GGA-PBEsol predicts that ordered Sc₀.₅Al₀.₅N (C2/m, No. 12) (under uniaxial strain of -3% in the [001] direction) has an energy relative to the unstrained cell of 11.17 meV/atom and a uniaxial stress, positive in tension of -12.38 GPa.
PBE+D3(BJ) predicts that SiS2 (P21/c) (+1.5% biaxial strain in the (100) plane) has an energy relative to the unstrained cell of 1.932 meV/atom and a mean in-plane stress, positive in tension of 0.889 GPa.
MACE-MPA-0 (machine-learned potential) predicts that BeHgZn2Te4 (Pm) (+3% biaxial strain in the (001) plane) has an energy relative to the unstrained cell of 12.97 meV/atom and a mean in-plane stress, positive in tension of 2.279 GPa.
MACE-MPA-0+D3(BJ) (machine-learned potential) predicts that ordered InGa₀.₅Al₀.₅O₃ (Cm, No. 8) (-1% biaxial strain parallel to (001)) has an energy relative to the unstrained cell of 1.477 meV/atom and a mean in-plane stress, positive in tension of -2.053 GPa.
PET-MAD-S 1.6+D3(BJ) (machine-learned potential) predicts that TiSnS4 (P-3m1) (+2.4% biaxial strain in the (0001) plane, other dimensions held) has an energy relative to the unstrained cell of 12.94 meV/atom and a mean in-plane stress, positive in tension of 3.862 GPa.
SevenNet-l3i5 (machine-learned potential) predicts that TiPtSi2 (Pmn21) (-0.75% biaxial strain in the (001) plane) has an energy relative to the unstrained cell of 0.875 meV/atom and a mean in-plane stress, positive in tension of -1.297 GPa.
SevenNet-l3i5 (machine-learned potential) gives ordered Hf₁.₅Zr₁.₅O (C2, No. 5) (+2% biaxial strain parallel to (001)) an energy relative to the unstrained cell of 7.569 meV/atom and a mean in-plane stress, positive in tension of 3.281 GPa.
vdW-DF2 gives Sn₄AsF₄Cl (Cm, No. 8) (+2% biaxial strain parallel to (010)) an energy relative to the unstrained cell of 2.188 meV/atom and a mean in-plane stress, positive in tension of 0.682 GPa.
rev-vdW-DF2 predicts that a 2D sheet of Sb₂Se₂Te (in-plane εxx = εyy = +1.5%) has an energy relative to the unstrained cell of 3.533 meV/atom and a mean in-plane stress, positive in tension of 1.228 N/m.
r²SCAN gives RbAgO (I4/mmm, No. 139) (-0.5% biaxial strain parallel to (100)) an energy relative to the unstrained cell of 0.274 meV/atom and a mean in-plane stress, positive in tension of -0.268 GPa.
GGA-PBE gives Pt₃NiGe₂Si₂ (Pm, No. 6) (uniaxially strained by +3.6% along [010], zero transverse strain) (remark: doubtful) an energy relative to the unstrained cell of 12.44 meV/atom.
PET-MAD-S 1.6 (machine-learned potential) predicts that TaNbC (P3m1, No. 156) (+1.5% biaxial strain parallel to (0001)) has an energy relative to the unstrained cell of 8.006 meV/atom and a mean in-plane stress, positive in tension of 5.992 GPa.
PBE+D3(BJ) gives MoSeTe (P-3m1, No. 164) (-2.4% biaxial strain parallel to (0001)) an energy relative to the unstrained cell of 15.84 meV/atom and a mean in-plane stress, positive in tension of -4.923 GPa.
PW91 gives cubic ZnS (under uniaxial strain of +1% in the [111] direction) an energy relative to the unstrained cell of 0.552 meV/atom and a uniaxial stress, positive in tension of 0.919 GPa.
Stillinger-Weber (force field) predicts that CdHgTe2 (P3m1) (+2% biaxial strain in the (0001) plane) has an energy relative to the unstrained cell of 6.173 meV/atom and a mean in-plane stress, positive in tension of 1.431 GPa.
SevenNet-0 (machine-learned potential) predicts that Sn₃Ge₄C (P3m1, No. 156) (-2.25% biaxial strain parallel to (10-10)) has an energy relative to the unstrained cell of 4.598 meV/atom and a mean in-plane stress, positive in tension of -1.491 GPa.
GGA-PBE gives PtS (P42/mmc) (+1.5% biaxial strain in the (001) plane, other dimensions held) an energy relative to the unstrained cell of 6.272 meV/atom and a mean in-plane stress, positive in tension of 3.491 GPa.
MACE-MPA-0 (machine-learned potential) gives Fe (I4/mmm, No. 139) (+1% biaxial strain parallel to (001)) (remark: doubtful) an energy relative to the unstrained cell of 0.561 meV/atom and a mean in-plane stress, positive in tension of 0.766 GPa.
MACE-MPA-0 (machine-learned potential) predicts that Ag2MnSnS4 (I-42m) (+2% biaxial strain in the (001) plane, other dimensions held) has an energy relative to the unstrained cell of 6.255 meV/atom and a mean in-plane stress, positive in tension of 1.986 GPa.
r²SCAN gives In₂AlAsSb₂ (Imm2, No. 44) (+3.6% biaxial strain parallel to (100), zero out-of-plane strain) an energy relative to the unstrained cell of 28.32 meV/atom and a mean in-plane stress, positive in tension of 3.776 GPa.
PET-OMat-S (machine-learned potential) predicts that MnFeCo₂ (Imm2, No. 44) (+2.4% biaxial strain parallel to (001)) has an energy relative to the unstrained cell of 12.82 meV/atom and a mean in-plane stress, positive in tension of 7.014 GPa.
SevenNet-0 (machine-learned potential) gives FeTi2S4 (C2/m) (+3% biaxial strain in the (001) plane) an energy relative to the unstrained cell of 4.398 meV/atom and a mean in-plane stress, positive in tension of 1.224 GPa.
PET-OMat-S (machine-learned potential) gives a 2D sheet of VSe₂ (-0.5% uniaxial strain along the shortest lattice vector) (remark: not the ground state) an energy relative to the unstrained cell of 0.146 meV/atom and a uniaxial stress, positive in tension of -0.289 N/m.
PET-OMat-S (machine-learned potential) gives GaAlB₃N₅ (R3m, No. 160) (+1.5% biaxial strain parallel to (11-20)) an energy relative to the unstrained cell of 6.103 meV/atom and a mean in-plane stress, positive in tension of 8.127 GPa.